H interstitial near the interface of fully strained Al0.25Ga0.75As on GaAs(001), 5.7 Å into GaAs from interface 1, bonded to 1 As + 1 Ga at charge +1 and to 1 Ga at charge -1 | r²SCAN (remark: one site in one model; one charge is only metastable; the same calculation in HSE06 missed its lab check) | transition level above valence band of GaAs (+1/0): 0.96 eV